{"formula": "NbSe2", "case": "sheet", "xc": "GGA-PBEsol", "average nearest-neighbor distance ⟨dNN⟩ [Å]": 2.586, "vertical height h between the lowest and highest atoms [Å]": 3.341, "lattice parameter a [Å]": 3.419, "avg. NN distance at the Nb site (6 neighbors) [Å]": 2.586}
{"formula": "ordered Hf0.25Zr0.75N", "sg": "P4/mmm", "xc": "r2SCAN+rVV10", "N(EF) [states/eV per atom]": 0.303}
{"formula": "β-antimony dioxide", "sg": "C2/c", "case": "uniaxial strain ε = +1.5% along [100]", "xc": "PET-OMAD-S+D3(BJ) (machine-learned potential)", "remark": "without LO-TO splitting", "top zone-centre optical mode [cm-1]": 752}
{"formula": "BaSnF6", "sg": "R-3", "xc": "GGA-PBE", "effective mass of electrons [m₀]": 0.80}